According to PET-OMat-S (machine-learned potential), Au6InBi5 (space group R32) has an average volume per atom of 25.9 Å3/atom.
At the PBEsol level, BaSr3Ir2O8 (space group Amm2) shows an average volume per atom of 14.0 Å3/atom.
At the HSE06 level, Ir2As2TeSe (space group P21) shows an average volume per atom of 18.5 Å3/atom.
According to r2SCAN+D3(BJ), RuS (space group P4/nmm) has an average volume per atom of 17.8 Å3/atom.
At the r²SCAN level, Sr4SbAsBr2 (space group P21/m) shows an average volume per atom of 35.3 Å3/atom.
According to MACE-MPA-0 (machine-learned potential), Ag4Cu (space group R-3m) has an average volume per atom of 16.9 Å3/atom.
According to PBEsol, ScFe4P2 (space group P42/mnm) has an average volume per atom of 11.6 Å3/atom.
According to PET-OMAD-S (machine-learned potential), YZn4In (space group Cmmm) has an average volume per atom of 17.8 Å3/atom.
At the PBEsol level, TiMnRh2 (space group P4/mmm) shows an average volume per atom of 14.0 Å3/atom.
At the PET-OMAD-S (machine-learned potential) level, Al5Ga3P4As4 (space group Cm) shows an average volume per atom of 22.0 Å3/atom.
According to PBEsol, IrNi2 (space group I4/mmm) has an average volume per atom of 11.7 Å3/atom.
At the HSE06 level, Ag2Cd2Ga2TeSe5 (space group P1) shows an average volume per atom of 27.4 Å3/atom.